DFT results

Within r2SCAN, the (100) surface of Fe2CrAl (Fm-3m) is found to have a specific surface energy of 2.46 J m-2.
Within r2SCAN, the (110) surface of zinc-blende BP (F-43m) is found to have a specific surface energy of 2.10 J m-2.